Computed values

Within r²SCAN-L, Ta2WFe in P4/mmm (spins alternating (100) planes) is found to have an electronic DOS in a window of about ±0.4 eV centered on the Fermi energy of 0.734 states/eV per atom and a highest spin magnetic moment among all atomic sites of 0.932 Bohr magnetons.